[HSE] wurtzite AlN, Na_Al, charge 0, spin 1, about Cs symmetry, nucleus: Al with 4 N at 1.87 to 1.91 Å, 1.91 Å from the atom with the most spin, mean of 2 alike (remark: the isotropic part lacks core polarization): a_iso(²⁷Al) = -12.0 MHz, ²⁷Al anisotropic hyperfine constant b (A∥ = a + 2b) = 0.54 MHz